Simulation summary

gas-phase reaction Si3H8 → SiH3SiH2 + SiH3 by RPBE//PBE0-D3(BJ) (remark: not checked against measurements) → reaction enthalpy at 298 K 275.6 kJ/mol
O-covered Ir(111) (0.25 ML, fcc sites, 2×2), Cl atom (bonded to W; Cl-W 2.26 Å; one of 2 alike) of intact adsorbed WCl5, 0.98 nm⁻² coverage by RPBE ΔSCF on r²SCAN+rVV10 geometries (remark: not checked against measurements; a bond of the surface opens) → Cl 2p3/2 XPS chemical shift referenced to Cl bonded to H in the free HCl molecule after addition of the adsorbate-free surface's work function -3.76 eV